Calculated properties

formula, symmetry, system, theory, ionization potential [eV]
SnHgS2, "P-3m1, #164", "(11-20) slab, t_film = 9.1 Å", PBEsol, 5.2
Ga3AlPAs3, "P3m1, #156", "(11-20) slab, t_film = 7.9 Å", AM05, 5.2